Simulation summary

Calculations on RuCoSi4 (space group R-3m) with r2SCAN yield a density of states within about 0.4 eV of the Fermi level of 0.373 states/eV per atom. Calculations on triclinic C3H6N10Te3 (space group #1) (pressurized to 2 GPa) with rev-vdW-DF2 yield a density of states within about 0.4 eV of the Fermi level of 0.144 states/eV per atom. Calculations on tetragonal CrPt5P (space group #123) (magnetic moments in a 120° spiral) with PBEsol yield a density of states within about 0.4 eV of the Fermi level of 0.798 states/eV per atom, a largest spin moment on one atom of 2.928 μB and an energy relative to the parallel start of 96.89 meV per Cr atom. With MS2, we obtain for Fe2Mo (space group P63/mmc) (+1.5% biaxial strain in the (11-20) plane) a density of states within about 0.4 eV of the Fermi level of 0.998 states/eV per atom, a spin polarisation near the Fermi level of 0.33 % and a largest spin moment on one atom of 1.614 μB.